First-principles data

* zincblende indium monophosphide [F-43m, cubic], iodine at the phosphorus position (IP), charge +2, no free-carrier scattering, 1e20 defects/cm³, 300 K, relaxation-time approximation: r2SCAN + T-matrix and Boltzmann transport (remark: this method missed its lab check on dopants that give free carriers; the defect's scattering is probably a little low) phonon frequency (below which 50% of the heat is carried) 0.81 THz, phonon mean free path (below which 50% of the heat is carried) 630 nm
* beta-trisilicon tetranitride, tantalum at the silicon position (TaSi), charge +1, no free-carrier scattering, 1e20 defects/cm³, 300 K, relaxation-time approximation: PBEsol (partly with r2SCAN force constants) + T-matrix and Boltzmann transport (remark: the same calculation in r2SCAN missed its lab check on dopants that give free carriers; the defect's scattering is probably a little low; this method makes the pure crystal's conductivity far too high) phonon frequency (below which 50% of the heat is carried) 6.1 THz, phonon mean free path (below which 50% of the heat is carried) 31 nm
* 3C-carborundum [F-43m, cubic], fluorine at the carbon position (FC), charge +1, F relaxed off the site, no free-carrier scattering, 1e20 defects/cm³, 300 K, relaxation-time approximation: r2SCAN + T-matrix and Boltzmann transport (remark: this method missed its lab check on dopants that give free carriers; the defect's scattering is probably a little low; may not be converged in the phonon mesh; its structure depends on the supercell's size) phonon frequency (below which 50% of the heat is carried) 1.9 THz, phonon mean free path (below which 50% of the heat is carried) 3100 nm
* bixbyite diindium trioxide [Ia-3, cubic], lithium in an interstitial position (Li(i)), charge +1, no free-carrier scattering, 1e20 defects/cm³, 300 K, relaxation-time approximation: HSE06 (partly with r2SCAN force constants) + T-matrix and Boltzmann transport (remark: the same calculation in r2SCAN missed its lab check on dopants that give free carriers; the defect's scattering is probably a little low) phonon frequency (below which 50% of the heat is carried) 1.5 THz, phonon mean free path (below which 50% of the heat is carried) 130 nm
* zincblende boron nitride, tungsten at the boron position (WB), neutral, 1 unpaired electron, 1e20 defects/cm³, 300 K, relaxation-time approximation: r2SCAN + T-matrix and Boltzmann transport (remark: this method missed its lab check; leaves out scattering by the defect's spin or reorientation; the force constants are rough) phonon frequency (below which 50% of the heat is carried) 12 THz, phonon mean free path (below which 50% of the heat is carried) 78 nm
* C [Fd-3m], K on C's site, charge +1, 2 unpaired electrons, no free-carrier scattering, 1e20 defects/cm³, 300 K, relaxation-time approximation: PBEsol (partly with r2SCAN force constants) + T-matrix and Boltzmann transport (remark: the same calculation in r2SCAN missed its lab check on dopants that give free carriers; leaves out scattering by the defect's spin or reorientation; from a small supercell, whose images affect the defect strongly; rough, as it relaxed to another structure than r2SCAN's; that move may be an artifact of one k-point; rough, as its distortion may be an artifact of one k-point) phonon frequency (below which 50% of the heat is carried) 5.1 THz, phonon mean free path (below which 50% of the heat is carried) 650 nm
* wurtzite ZnO [P63mc], Si on Zn's site, charge +2, no free-carrier scattering, 1e20 defects/cm³, 300 K, relaxation-time approximation: HSE06 (partly with r2SCAN force constants) + T-matrix and Boltzmann transport (remark: the same calculation in r2SCAN missed its lab check on dopants that give free carriers; the defect's scattering is probably a little low) phonon frequency (below which 50% of the heat is carried) 1.7 THz, phonon mean free path (below which 50% of the heat is carried) 200 nm
* monoclinic zirconium(IV) oxide, gallium at the zirconium position (GaZr), charge -1, no free-carrier scattering, 1e20 defects/cm³, 300 K, relaxation-time approximation: HSE06 (partly with r2SCAN force constants) + T-matrix and Boltzmann transport (remark: the same calculation in r2SCAN missed its lab check on dopants that give free carriers; the defect's scattering is probably a little low; the host's anharmonic force constants fit less well than usual) phonon frequency (below which 50% of the heat is carried) 2.6 THz, phonon mean free path (below which 50% of the heat is carried) 27 nm
* c-elemental silicon, silicon monovacancy (V_Si), charge +2, no free-carrier scattering, 1e20 defects/cm³, 300 K, relaxation-time approximation: PBEsol (partly with r2SCAN force constants) + T-matrix and Boltzmann transport (remark: the same calculation in r2SCAN missed its lab check on dopants that give free carriers; the change in the bonds probably reaches beyond the atoms calculated; from a small supercell, whose images affect the defect strongly; a lower structure may have been missed; this charge state may not be the stable one; rough, as an atom is too loosely held to be harmonic; sensitive to a small gap between the defect's levels) phonon frequency (below which 50% of the heat is carried) 1.5 THz, phonon mean free path (below which 50% of the heat is carried) 120 nm
* diamond-cubic germanium, zinc at a substitutional site (ZnGe), charge -2, no free-carrier scattering, 1e20 defects/cm³, 300 K, relaxation-time approximation: PBEsol (partly with r2SCAN force constants) + T-matrix and Boltzmann transport (remark: the same calculation in r2SCAN missed its lab check on dopants that give free carriers; the host's gap nearly or wholly closes in this functional; sensitive to a small gap between the defect's levels) phonon frequency (below which 50% of the heat is carried) 1.1 THz, phonon mean free path (below which 50% of the heat is carried) 590 nm
* zincblende aluminium arsenide, gallium at the aluminum position (GaAl), neutral, 1e20 defects/cm³, 300 K, relaxation-time approximation: r2SCAN + T-matrix and Boltzmann transport (remark: this method missed its lab check) phonon frequency (below which 50% of the heat is carried) 2.0 THz, phonon mean free path (below which 50% of the heat is carried) 240 nm
* MgO [Fm-3m], La on Mg's site, charge +1, no free-carrier scattering, 1e20 defects/cm³, 300 K, relaxation-time approximation: HSE06 (partly with r2SCAN force constants) + T-matrix and Boltzmann transport (remark: the same calculation in r2SCAN missed its lab check on dopants that give free carriers; the defect's scattering is probably a little low) phonon frequency (below which 50% of the heat is carried) 6.2 THz, phonon mean free path (below which 50% of the heat is carried) 21 nm